DFT results

According to HSE06 on r2SCAN geometries, an In atom (neighbours O at 1.98, 2.05, 2.11 and 2.20 Å; nearest metal Zn at 3.26 Å; 2.74 Å from the defect) at interstitial H (charge 0; as H on metal; nearest metals Zn at 1.8 Å, In at 2.7 Å, In at 3.0 Å, Zn at 3.4 Å and Zn at 3.5 Å) in amorphous InGaZnO4 of low density (5.24 g/cm³) (remark: a learned potential made the glass; this form is never the stable one in HSE06) has a local s spin magnetization inside the PAW sphere of -0.003 electrons, a p-orbital spin population in the atom's PAW sphere of -0.003 electrons and an on-site d spin population (PAW sphere) of 0.000 electrons.
At the transition-state theory on HSE06-D3(BJ)//r2SCAN+rVV10 level, the reaction O-H* + HfCl4 → O-HfCl3* + HCl at a full inhibitor layer of 1,2,4-triazole (bound by triazole + OH* → C2H2N3* + H2O; 3.4 per nm²) on amorphous SiO2 with 4.1 OH per nm² (1.45 nm² cell, gas at 10 Pa) (remark: not checked against measurements; one patch of a glass that a learned potential made; the slab has a lower form; with estimated vibrations) shows a log10 k_fwd (k_fwd in s⁻¹, adsorbed reactant) at 250 °C of -11.4.
According to rev-vdW-DF2//r2SCAN+rVV10, the reaction Cl(surface) + HF(g) → F(surface) + HCl(g) on Si(111), Cl-capped at every top Si atom, with F in place of 0.9 Cl per nm² (lateral cell area of 1.15 nm²) (remark: r2SCAN+rVV10 missed its lab check on metals) has a ΔEr averaged over coverage from 0 to this value of -0.14 eV.
According to BEEF-vdW on rev-vdW-DF2 geometries, an ordered monolayer of the carboxylic acid C3H6O2 (R-COOH → RCOO* + H*, R = ethyl, H* on a surface anion) on bare monoclinic HfO2(001) (3.79 molecules per nm², 1 per cell) (remark: this kind of calculation missed its lab check; such changes were mostly too negative; includes a rearrangement of the surface) has a coating-induced work function change Δφ from the vacuum level shift under flat-band conditions of -1.87 eV.
According to harmonic transition-state theory on RPBE//rev-vdW-DF2, dissociation of adsorbed CCHCHC into 2 adsorbed CHC on Ru(10-15) has a log10 of the forward rate constant in s⁻¹ at 200 °C of 4.5, a log10 of the forward rate constant in s⁻¹ at 300 °C of 6.0, a log10 of the forward rate constant in s⁻¹ at 400 °C of 7.1 and a log10 of the site-normalized backward rate constant in s⁻¹ at unit coverages, 300 °C of -0.1.
According to DFT-r2SCAN, interstitial H near the interface of Al2O3 on As-terminated In0.5Ga0.5As(001) (1.6 Å into the In0.5Ga0.5As from interface 2, the lower As-terminated (001) face of In0.5Ga0.5As against Al2O3, bonded to 1 As at charge +1, bonded to 1 As at charge -1, Fermi level at the VBM of In0.5Ga0.5As, against H2 molecules) (remark: one site in one model; its depth differs with its charge; not checked against measurements) has an E_form(q = -1) of 0.62 eV.
According to r2SCAN+rVV10, the reaction NH2(surface) + HCl(g) → Cl(surface) + NH3(g) on AlN(10-10), with one NH2 on each top Al and one H on each top N, after replacing 4.3 NH2 per nm² by Cl (lateral cell area of 0.93 nm²) (remark: not checked against measurements) has a ΔEr averaged over coverage from 0 to this value of -0.98 eV and a ΔEr averaged over the coverage interval starting at 2.2 nm⁻² and ending at this coverage of -0.93 eV.
According to r2SCAN+rVV10, the reaction [C2H3O2]* + MoF6 → F* + [C2H3O2]MoF5* at a full inhibitor layer of acetic acid (bound by AcOH + OH* → C2H3O2* + H2O; 5.4 per nm²) on a-Al2O3 with an OH site density of 7.2 sites/nm² (lateral cell area: 1.11 nm²) (remark: not checked against measurements; from a constrained structure, not a true saddle; one patch of a glass that a learned potential made; the constraint may raise the top; the reference layer relaxed to a lower form; the slab has a lower form) has a TS energy relative to separated reactants of 1.74 eV and an activation energy Ea referenced to the adsorbed state of 2.44 eV.
At the r2SCAN+rVV10 level, the band of the bend of NH bonded to two Si (the lower in wavenumber of 2 such; 2 modes per cell) at the reacting site before the step N-H* + MoCl5 → N-MoCl4* + HCl on β-Si3N4(0001) functionalized with NH2 at 6.0/nm² and NH at 6.0/nm² (lateral cell size 1.5 nm²) (remark: such values missed their lab check in r2SCAN+rVV10) shows a position of the band's lowest-lying mode in the harmonic approximation of 775 cm⁻¹ and an upper end of the band's harmonic frequency range of 782 cm⁻¹.
According to DFT-HSE06, substitutional Sb on the Zr site in ordered Hf0.5Zr0.5O2 (space group P-1) (alloy with ordered site occupancies) (remark: this method missed its lab check) has a q_max (stable charge states) of 1 e and a minimum stable charge state of -1 e.
According to transition-state theory on PBEsol, a single Mo adatom on Mo(110) with a 3:1 Mo:Cr mixed surface layer (remark: not checked against measurements; the added element's arrangement is assumed; the prefactor is assumed, and may be tenfold off) has an atomic exchange rate per path, adatom with surface atom, at 25 °C of 1.5e-15 s⁻¹, an atomic exchange rate per path, adatom with surface atom, at 100 °C of 4.3e-10 s⁻¹, an atomic exchange rate per path, adatom with surface atom, at 250 °C of 0.00070 s⁻¹ and an atomic exchange rate per path, adatom with surface atom, at 400 °C of 2.0 s⁻¹.
According to DFT-r2SCAN, the asymmetric 68° grain boundary (1 -3 10)/(1 -1 -6) in Os2Al3-type Ru2Al3 (remark: a lower structure may exist) has a largest interstitial site radius, center to nearest nucleus of 2.22 angstrom.
At the B2GP-PLYP-D3(BJ)//ωB97X-D3(BJ) level, the gas-phase ion-pair formation e⁻ + SbMe2(NCO) → SbMe2⁺ + NCO⁻ + e⁻ (remark: not checked against measurements) shows a 0 K thermochemical threshold energy of 7.52 eV.
According to PBE0-D3(BJ)//ωB97X-D3(BJ), the gas-phase dissociative ionization e⁻ + Zn(NEt2) → Zn + NEt2⁺ (rearranged) + 2 e⁻ (remark: not checked against measurements) has a 0 K thermochemical threshold energy of 5.59 eV.
At the transition-state theory on ωB97M-V//PBE0-D3(BJ) level, the gas-phase reaction MoCpH(CO)3 + NH3 → MoCp(NH2)(CO)3 + H2 (remark: not checked against measurements; the barrier from the reactants' complex may be much higher) shows a log10(k′/s⁻¹), with k′ the pseudo-first-order rate constant at 100 Pa co-reactant and 200 °C of -29.0, a log10(k′/s⁻¹), with k′ the pseudo-first-order rate constant at 100 Pa co-reactant and 300 °C of -23.5 and a log10(k′/s⁻¹), with k′ the pseudo-first-order rate constant at 100 Pa co-reactant and 400 °C of -19.6.
At the rev-vdW-DF2 level, Ag in place of one Rh atom in the top plane of the stepped Rh(211) surface (remark: this method missed its lab check on pure metals) shows an energy to replace one rhodium atom with silver using the elemental solids as reservoirs of -0.42 eV and an E_seg (vs. equivalent site 4.5 Å deep, negative when this site is preferred) of -1.57 eV.
At the r2SCAN+rVV10 level, the reaction F* + BF2* → BF3 (ligand's removal by a reducing agent's fragment; following BF3 → BF2* + F*; the grafted B is bonded to two W of the surface) on adsorbate-free W(110) (1.13 nm² slab cell) (remark: not checked against measurements; a higher saddle may lie on the way) shows an overall energy barrier including desorption (largest rise from any state to a later one) of 0.92 eV.
At the r2SCAN+rVV10 level, the ligand transfer F* + SiCl2(CH3)2 → Cl* + SiFCl(CH3)2, which hands Cl to a top Hf atom (originally bonded to 6 F) on amorphous-state HfF4 (lateral cell area of 1.39 nm²) (remark: not checked against measurements; one site of one small amorphous model) shows a pre-reaction adsorption energy, negative for a bound state of -0.78 eV, a ΔEr from isolated reactants to desorbed products of -0.29 eV, a final-state energy before desorption, relative to the separated reactants of -1.04 eV and a desorption energy of the volatile product of 0.75 eV.
According to CCSD(T)//ωB97X-D3(BJ), electron ionization of gaseous Si2H3 with neutral loss of SiH2 to leave SiH⁺ and 2 free electrons (parent molecule: disilenyl radical) (remark: not checked against measurements) has a 0 K thermochemical threshold energy of 10.28 eV.